formula	symmetry	functional	result
Hf2ZnSi	P21/m	r2SCAN meta-GGA	elastic constant (C44) 142 GPa; elastic constant (C55) 84.5 GPa; elastic constant (C66) 89.2 GPa; elastic constant (C15) -17.4 GPa; elastic constant (C25) 16.0 GPa; elastic constant (C35) -18.2 GPa
Ca1 Cu1 Te3 Y1	No. 63	r²SCAN+rVV10	elastic constant (C11) 99.7 GPa; elastic constant (C12) 31.2 GPa; elastic constant (C13) 18.5 GPa; elastic constant (C22) 72.9 GPa; elastic constant (C23) 29.3 GPa; elastic constant (C33) 78.9 GPa
Bi2 Rh2 Sr1	No. 11	r2SCAN meta-GGA	elastic constant (C46) -8.4 GPa
Ga1 P1 Ta4	No. 124	r2SCAN meta-GGA	elastic constant (C11) 358 GPa; elastic constant (C12) 155 GPa; elastic constant (C13) 155 GPa; elastic constant (C33) 318 GPa; elastic constant (C44) 114 GPa; elastic constant (C66) 128 GPa
Sc1 Ti2 Zn9	No. 166	r2SCAN meta-GGA	elastic constant (C11) 198 GPa; elastic constant (C12) 60.2 GPa; elastic constant (C13) 62.5 GPa; elastic constant (C33) 198 GPa; elastic constant (C44) 72.3 GPa; elastic constant (C14) 2.1 GPa
TiV4W	F-43m	r2SCAN meta-GGA	elastic constant (C11) 265 GPa; elastic constant (C12) 171 GPa; elastic constant (C44) 27.7 GPa
Sr2Rh4GaSb3	P-4m2	r2SCAN meta-GGA	elastic constant (C11) 140 GPa; elastic constant (C12) 67.2 GPa; elastic constant (C13) 99.8 GPa; elastic constant (C33) 143 GPa; elastic constant (C44) 43.3 GPa; elastic constant (C66) 18.6 GPa
ZnGa4Al5	Pmmm	r2SCAN meta-GGA	elastic constant (C11) 108 GPa; elastic constant (C12) 60.9 GPa; elastic constant (C13) 66.8 GPa; elastic constant (C22) 99.2 GPa; elastic constant (C23) 65.0 GPa; elastic constant (C33) 91.7 GPa